First-principles data

r2SCAN gives the (100) surface of Ta4WMn [P4/mmm] (ending in Ta2Mn over Ta2W) an electron work function of 3.91 eV.
r2SCAN gives a (001)-oriented surface of AgCu2PS4 [#121] (terminated by half a plane of Cu, with 2 S beneath, from the bulk band edges) a valence band maximum below the vacuum level of 5.07 eV.
r2SCAN predicts that a (110)-oriented surface of Sr4Ir6O19 [#197] (O-terminated, with Sr2O3 beneath and, on the other side, Ir-terminated, with SrO2 beneath) has a mean surface energy γ of 1.25 J/m² and a mean tensile surface stress averaged over in-plane directions of 0.5 N/m.
r2SCAN gives the (10-10) surface of C14 ZrAl2 [P63/mmc] (ending in Zr2Al over 2 Al) an electron work function of 3.83 eV.
r2SCAN with HSE06 band edges predicts that Mn on W's site in YWN3 [P21/m] (remark: further charges may be stable) has an emission linewidth at 300 K for electron capture by the 0 charge state of 0.56 eV.
r2SCAN+rVV10 gives a (0001)-oriented surface of In2Bi [#194] (terminated by half a plane of In, with InBi beneath) an outward shift δz of outer In atoms with respect to mid-slab of -0.25 Å.
r2SCAN with HSE06 band edges gives an erbium atom occupying a silver lattice site in Ag3AuSeS [#199] (12b (0.86 0 0.25), allowed μi giving the lowest defect E_form) (remark: further charges may be stable) a ΔEf(q = +2) with the Fermi energy at the VBM of 0.51 eV, a ΔEf(q = +1) with the Fermi energy at the VBM of 1.48 eV and a ΔEf(q = 0) with the Fermi energy at the VBM of 2.48 eV.
r2SCAN gives the (110) surface of HfNi5 [F-43m] (ending in HfNi3 over 2 Ni) an electron work function of 4.20 eV.
r2SCAN+rVV10 with HSE06 band edges gives an astatine antisite on the bromine site in K8At5Br3 [#166] (in the growth environment that most promotes this defect) a ΔEf(q = 0) with the Fermi energy at the VBM of -0.01 eV.
r2SCAN gives a (01-18)-oriented surface of ordered Hf0.75Ti0.25N [#166] (Hf3TiN4-terminated, with Hf3TiN4 beneath) a γ_surf of 1.59 J/m².
r2SCAN+rVV10 gives GeAs (germanium monoarsenide) [#160] a calculated band gap of the monolayer of 1.57 eV and a calculated lowest single-layer direct bandgap of 2.17 eV.
r2SCAN predicts that a (01-15)-oriented surface of BaNi4O8 [#166] (terminated by 2 O, with BaNi2 beneath) has an electron work function of 4.00 eV.
r2SCAN predicts that Hf3BN2 [#71] has a volume per atom of 12.3 A^3/atom.
r2SCAN gives a (110)-oriented surface of La5Au2 [#15] (La-terminated, with Au beneath) an outward shift δz of outer La atoms with respect to mid-slab of -0.41 Å.
r2SCAN predicts that a (100)-oriented surface of AgGeNbO5 [#15] (O-terminated, with O and AgGeNbO beneath) has a mean of the two principal surface stresses (tension positive) of 0.1 N/m.
r2SCAN gives a (101)-oriented surface of Ca2CuO3 (dicalcium cuprate) [#71] (Ca-terminated, with O beneath, from the bulk band edges) a conduction band minimum below the vacuum level of 0.84 eV.
r2SCAN predicts that a (10-1)-oriented surface of MgTi2O2(PO4)2 [#14] (O-terminated, with O, O, half a plane of P, O, O and Ti beneath, from the bulk band edges) has a valence band maximum below the vacuum level of 9.61 eV.
r2SCAN predicts that a neutral Zn vacancy in La2Zn6Ge3 [P-62m] (site 3g at 0.71 0 0.5, Zn-rich) has a defect formation enthalpy ΔHf of 0.60 eV.
PBE0 predicts that a nitrogen atom occupying an oxygen lattice site in rutile germanium oxide (remark: the host may rearrange around N_O(+4)) has a trap level Et − Ev (0/4+) of 0.78 eV.
HSE06 gives a (010)-oriented surface of Cu2SiSe3 [#9] (CuSiSe2-terminated, with CuSe beneath, from the bulk band edges) a conduction band minimum below the vacuum level of 4.14 eV.
HSE06 gives the complex formed by a carbon atom occupying a nitrogen lattice site and a calcium atom occupying an aluminum lattice site in wurtzite aluminium nitride [#186] (remark: C_N–Ca_Al(+4) may not be converged) a trap level Et − Ev (0/4+) of 0.97 eV and a trap depth Ec − Et (0/4+) of 4.63 eV.
r2SCAN on a learned potential's paths gives Ba migration by the vacancy mechanism in orthorhombic BaSi2 [Pnma] (path: the easiest that leads in all three directions) an energy barrier for 3D migration of 1.23 eV.
r2SCAN with HSE06 band edges gives interstitial H in K2MgH4 [I4/mmm] (in equilibrium with the phases into which the crystal would decompose) a ΔEf(q = +1) with the Fermi energy at the VBM of -0.69 eV, a ΔEf(q = 0) with the Fermi energy at the VBM of 2.30 eV and a ΔEf(q = -1) with the Fermi energy at the VBM of 4.82 eV.
r2SCAN+U gives the (01-15) surface of CuCrO2 [R-3m] (ending in half a plane of Cu over CrO2, from the bulk band edges) a valence band maximum below the vacuum level of 4.74 eV.
r2SCAN+rVV10 predicts that a neutral vacancy on the hydrogen sublattice in C3H5NO2SZn [#19] (4a position, fractional coordinates 0.16, 0.82, 0.94, hydrogen-rich environment) has a ΔEf without atomic relaxation of 2.02 eV and a net moment change of 1 Bohr magnetons.
r2SCAN predicts that Al in dilute solid solution in CaMg2Au [#63] (remark: it replaces Mg) has a heat of solution ΔH_sol at the solubility limit of 0.18 eV and a solute relaxation volume of -9.5 Å³ per solute atom.
HSE06 predicts that the (0001) surface of Ag3NSeO3 [R3c] (ending in half a plane of Ag over 3 O, from the bulk band edges) has a conduction band minimum below the vacuum level of 4.51 eV.
r2SCAN+rVV10 gives a (101)-oriented surface of La3CBi [#62] (La-terminated, with Bi beneath) an electron work function of 2.94 eV.
r2SCAN with HSE06 band edges gives S on O's site in Li2O [Pnma] (remark: further charges may be stable) a number of unpaired spins in charge state +2 of 0.00, a number of unpaired spins in charge state +1 of 1, a number of unpaired spins in charge state 0 of 0.00, a number of unpaired spins in charge state -1 of 1 and a number of unpaired spins in charge state -2 of 0.00.
HSE06 predicts that a (100)-oriented surface of Ba2AlS4 [#2] (S-terminated, with AlS beneath, from the bulk band edges) has a conduction band minimum below the vacuum level of 2.36 eV.
HSE06 predicts that a (10-1)-oriented surface of TiSn9O20 [#12] (terminated by 5 O, with TiSn9O10 beneath, from the bulk band edges) has a valence band maximum below the vacuum level of 8.87 eV.
r2SCAN+rVV10 with HSE06 band edges gives an oxygen atom occupying a phosphorus lattice site in ZB indium(III) phosphide a trap level Et − Ev (0/1+) of 0.99 eV, a trap depth Ec − Et (0/1+) of 0.42 eV, a trap level Et − Ev (1−/0) of 1.33 eV and a trap depth Ec − Et (1−/0) of 0.09 eV.